formula, space group, system, functional, result
AgAuSe, Cmcm, -, r2SCAN, Ag 4d PDOS per atom integrated over occupied states 9.9; centre of gravity of the occupied Ag 4d states with respect to the top of the valence band -4.12 eV; Au 5d PDOS per atom integrated over occupied states 9.6; centre of gravity of the occupied Au 5d states with respect to the top of the valence band -4.04 eV; Se 4p PDOS per atom integrated over occupied states 4.7; centre of gravity of the occupied Se 4p states with respect to the top of the valence band -3.73 eV
LuPuO4, P4/mmm, -, HSE06, calculated minimum direct band gap 1.57 eV
Cs2Pd(SeO3)2, C2/m, -, r2SCAN, O 2p PDOS per atom integrated over occupied states 4.9; centre of gravity of the occupied O 2p states with respect to the top of the valence band -3.26 eV
HgPu(PO4)2, C2/m, -, HSE06, calculated energy band gap 2.93 eV
YTi2Sn, Cmcm, 119Sn Mössbauer spectrum, r2SCAN, Sn isomer shift relative to CaSnO3 or SnO2 1.75 mm/s; ΔEQ(Sn) -0.29 mm/s; tin electric field gradient (Vzz) 3.46 ×10²¹ V/m²; EFG asymmetry parameter η at the Sn site 0.07
Ba2Mg12Au7, P-6, -, r2SCAN, bulk modulus B0 56 GPa
Mg3VAu12, P4/mmm, -, r2SCAN, D(EF) with spin-orbit interaction 0.41 per eV per atom
Tl2CaO2, R-3m, -, r2SCAN+rVV10, energy separation between the two highest valence bands 0.88 eV
BaMg11Zn, C2/m, -, r2SCAN, "Ba 5p PDOS per atom integrated over occupied states 6.0; barium 5p band centre (filled states only, Fermi level at zero) -13.68 eV; Zn 3d PDOS per atom integrated over occupied states 10; zinc 3d band centre (filled states only, Fermi level at zero) -7.39 eV"
K5Mo4O14F, C2/c, -, r2SCAN, fluorine electric field gradient (Vzz) -6.69 ×10²¹ V/m²; EFG asymmetry parameter η at the F site 0.35
CaAgIn, Pnma, -, r2SCAN, volume-normalised absorption cross-section of a small spherical particle in water over 400–700 nm 19 μm²/μm³; volume-normalised absorption cross-section of a small spherical particle in water over 700–1350 nm 4.8 μm²/μm³
Mo2CuGa5, Cmmm, -, r2SCAN, mean imaginary dielectric constant ε₂ due to interband transitions at wavelengths of 800 to 2500 nm 10
La2Pt4InSn, P-3m1, -, r2SCAN, ΔHf -1.01 eV per atom
Na2NiSnF8, Cmmm, -, r2SCAN+U, magnetization M 0.00 μB per atom
C17H17N3O2S, P21, -, r2SCAN+rVV10, energy separation between the two highest valence bands 0.00 eV
GdPd2Cd, P63/mmc, -, r2SCAN, saturation magnetization 1.04 T; spin polarization at the Fermi level 5 %
Mn3NpO6F2, C2/m, -, r2SCAN+U, magnetization M 1.17 μB per atom
Ti3NiIr2GaAl2, Amm2, -, r2SCAN, Ga NQCC (absolute value) 22.3 MHz; max. NQR freq. (Ga) 11.2 MHz; aluminum electric field gradient (Vzz) 1.49 ×10²¹ V/m²; EFG asymmetry parameter η at the Al site 0.20; Al NQCC (absolute value) 5.28 MHz; max. NQR freq. (Al) 1.57 MHz
C10H16BrCuN4S2, C2/c, -, r2SCAN+rVV10, hole effective mass along [10−1] 5.7 m₀
Ba2MnUO6, Fm-3m, -, r2SCAN+U, bulk modulus B0 115 GPa
Fr2BaZn3F12, R-3m, -, r2SCAN, DOS(EF) 0.24 per eV per atom
C8H16N4O2, P21/c, -, r2SCAN+rVV10, energy separation between the two highest valence bands 0.05 eV
NaGaBr4 (sodium tetrabromogallate), Pnma, -, r2SCAN+rVV10, b-axis electron effective mass 0.39 m₀; me*[100] 0.70 m₀; electron effective mass along the c axis 0.71 m₀
Ag2CuNiO4, P2/m, -, r2SCAN+U, volume 11.6 Å3/atom